First-principles data

| Compound | Symmetry | Method | Result |
|---|---|---|---|
| CaTaN2 | P63/mmc | r²SCAN | maximum local magnetic moment 0.21 μB; μ0M 0.14 T; magnitude of the spin polarisation P at the Fermi energy 33 %; energy of the lowest non-ferromagnetic order relative to the ferromagnetic state 3 meV per magnetic atom |
| OsTeTh2 | R-3m, no. 166 | PBE | crystal density 11.07 g cm⁻³; formation energy ΔEcp relative to the most competing phases -147 meV per atom; E_coh 6.68 eV/atom; DOS at the Fermi level 0.33 per eV per atom |
| NaAl2F7 | Imma | r²SCAN | shear modulus μ 50.5 GPa; Young's modulus 123 GPa |
| FeNpSi2 | P21/m, no. 11 | r²SCAN | crystal density 8.78 g cm⁻³; E_coh 5.11 eV/atom; DOS at the Fermi level 0.536 per eV per atom |
| Fe3RhY2 | R-3m, no. 166 | r²SCAN | formation enthalpy -0.26 eV/atom |
| As2Ge5Zn | P2, no. 3 | r²SCAN+rVV10 | net magnetization 0.00 μ_B/atom |
| CoMnS2 | I-42d, no. 122 | r²SCAN | net magnetization 0.50 μ_B/atom |
| K2PbZn | Cmcm, no. 63 | r²SCAN+rVV10 | crystal density 4.12 g cm⁻³; formation energy ΔEcp relative to the most competing phases 12 meV per atom; E_coh 1.85 eV/atom |